Task: estimate the r2SCAN ΔSCF on r2SCAN+rVV10 geometries result for a surface Zr atom (bonded to 6 O, and to Cl of the adsorbate; 1.5 Å below the adsorbate-free surface's top heavy atom) beside reacted SOCl2 (split into OS (on O and Zr), HCl (with H from the slab, on Zr) and Cl (on Zr)) on monoclinic ZrO2(-111) hydroxylated to 4.5 bridged OH groups/nm² (coverage 0.75 × 10¹⁴ cm⁻²) (remark: its lab check passed, but had no case like this; its calibration, in a metal, may not carry over; other products may be lower; less sure for a transition metal in a compound).
Answer: BE(Zr 3d5/2) relative to E_vac of the surface prior to adsorption (single-line experimental calibration) 186.26 eV